DFT results

Within DFT-PBEsol, Sn2GeSi in Pmm2 (-1.5% uniaxial strain along [100]) (remark: doubtful) is found to have an electronic density of states near the Fermi level (within about 0.2 eV) of 0.088 states/eV per atom.
Within DFT-PBEsol, monoclinic intermetallic Sc₂Nb₂AuCu in Cm, No. 8 ((001) plane strained biaxially by -0.75%) (remark: doubtful: the average over energy may be far from the value at the Fermi level itself, and can even change the other way) is found to have an electronic density of states near the Fermi level (within about 0.2 eV) of 0.631 states/eV per atom.
Within LAK, cubic VFeCoGe (vanadium iron cobalt germanide) in F4̄3m, No. 216 (ε_[111] = -1.5%, uniaxial) (remark: doubtful) is found to have an electronic density of states near the Fermi level (within about 0.2 eV) of 0.315 states/eV per atom, a mean Fermi speed of 2.237 10⁵ m/s, a spin polarisation near the Fermi level of 31.19 % and a largest local magnetic moment (spin contribution) of 1.483 μ_B.
Within DFT-PBE, rhombohedral ZrTaC₂ (zirconium tantalum carbide) in R3̄m, No. 166 is found to have an electronic density of states near the Fermi level (within about 0.2 eV) of 0.258 states/eV per atom.
Within vdW-DF-cx, NiAg2Cu4 in I4mm (at 12 GPa) is found to have an electronic density of states near the Fermi level (within about 0.2 eV) of 0.326 states/eV per atom.
ZrTiN2 in P4/mmm was studied in DFT-PBEsol, where its electronic density of states near the Fermi level (within about 0.2 eV) equals 0.424 states/eV per atom and its mean Fermi speed equals 7.162 10⁵ m/s.
La2AuAgAl6 in P4mm was studied in DFT-PBEsol, where its electronic density of states near the Fermi level (within about 0.2 eV) equals 0.254 states/eV per atom.
Ti2CN in R-3m (+1.6% uniaxial strain along [0001], other dimensions held) was studied in DFT-PBEsol, where its electronic density of states near the Fermi level (within about 0.2 eV) equals 0.335 states/eV per atom, its total energy per atom referenced to zero strain equals 3.839 meV atom⁻¹ and its uniaxial stress σ (positive in tension) equals 8.175 GPa.
Within DFT-PBE, fcc Cu (at 9 GPa) is found to have an electronic density of states near the Fermi level (within about 0.2 eV) of 0.289 states/eV per atom, a mean Fermi speed of 11.06 10⁵ m/s, an intraband plasma frequency ωp (isotropic average) of 9.297 eV and a direction-averaged ρλ of 6.328 10⁻¹⁶ Ω m². When Cu (Fm-3m) at ambient pressure is measured, the plasma energy is 8.4 eV (300 K, infrared Drude fit).
SnGeAs2 in I-42d was studied in AM05, where its electronic density of states near the Fermi level (within about 0.2 eV) equals 0.265 states/eV per atom.
Within DFT-PBEsol, a sheet of ZrSnTe4 (+1% biaxial strain in its plane) (remark: doubtful) is found to have an electronic density of states near the Fermi level (within about 0.2 eV) of 0.362 states/eV per atom.
rhombohedral Ge₂Si₂C in R3m, No. 160 ((0001) plane strained biaxially by -2%) was studied in DFT-PBEsol, where its electronic density of states near the Fermi level (within about 0.2 eV) equals 0.206 states/eV per atom and its average in-plane stress (σxx + σyy)/2 (tensile > 0) equals -3.452 GPa.
Within DFT (r2SCAN), trigonal Hf₄BNS₂ in P3̄m1, No. 164 (remark: doubtful) is found to have an electronic density of states near the Fermi level (within about 0.2 eV) of 0.115 states/eV per atom.
Within PBE+D3, orthorhombic Sn₂PbSi (tin lead silicide) in Pmm2, No. 25 (remark: doubtful) is found to have an electronic density of states near the Fermi level (within about 0.2 eV) of 0.086 states/eV per atom.
InHgO in P4/mmm (on the lattice of InNaO) was studied in DFT-PBE, where its electronic density of states near the Fermi level (within about 0.2 eV) equals 0.393 states/eV per atom.
Within DFT (r2SCAN), orthorhombic LaCoO₂Se in Pmm2, No. 25 (in the unit cell of LaCoO₂S) is found to have an electronic density of states near the Fermi level (within about 0.2 eV) of 0.461 states/eV per atom.
A free-standing 2D crystal of TaWS₄ (tantalum tungsten sulfide) (in-plane εxx = εyy = +1.2%) was studied in DFT-PBE, where its electronic density of states near the Fermi level (within about 0.2 eV) equals 0.384 states/eV per atom, its total energy per atom referenced to zero strain equals 4.500 meV atom⁻¹ and its average in-plane stress (tensile positive) equals 1.861 N/m.
Within MS2, merenskyite (PdTe₂) (at 1 GPa) is found to have an electronic density of states near the Fermi level (within about 0.2 eV) of 0.479 states/eV per atom.
NbNiCu2 in F-43m was studied in DFT-PBE, where its electronic density of states near the Fermi level (within about 0.2 eV) equals 0.930 states/eV per atom and its mean Fermi speed equals 2.516 10⁵ m/s.
orthorhombic GaBNSb in Pmm2, No. 25 (at 6 GPa) was studied in revPBE, where its electronic density of states near the Fermi level (within about 0.2 eV) equals 0.245 states/eV per atom.
Fe2O3 in R-3c (-0.8% biaxial strain in the (0001) plane) was studied in DFT-PBEsol (remark: doubtful: the cells may be in different spin or electronic states, so their differences needn't come from the stated change), where its electronic density of states near the Fermi level (within about 0.2 eV) equals 1.524 states/eV per atom, its total energy per atom referenced to zero strain equals 53.14 meV atom⁻¹ and its average in-plane stress (σxx + σyy)/2 (tensile > 0) equals -0.565 GPa.
Within DFT-PBEsol, cubic Mn₃AlC (manganese aluminum carbide) in Pm3̄m, No. 221 (ε_[110] = -0.8%, uniaxial) is found to have an electronic density of states near the Fermi level (within about 0.2 eV) of 0.772 states/eV per atom, a spin polarisation near the Fermi level of -41.01 % and a largest local magnetic moment (spin contribution) of 1.330 μ_B. As measured, unstrained Mn3AlC (perovskite type, Pm-3m) has an ordered moment of 1.25 μB (for Mn).
Within WC, cubic intermetallic InW₃ in Fm3̄m, No. 225 is found to have an electronic density of states near the Fermi level (within about 0.2 eV) of 0.786 states/eV per atom and a mean Fermi speed of 4.051 10⁵ m/s.
CaPb3 in Pm-3m was studied in DFT-PBE (remark: doubtful: the k-mesh, or the interpolation on it, may be too coarse), where its electronic density of states near the Fermi level (within about 0.2 eV) equals 0.506 states/eV per atom and its mean Fermi speed equals 4.814 10⁵ m/s.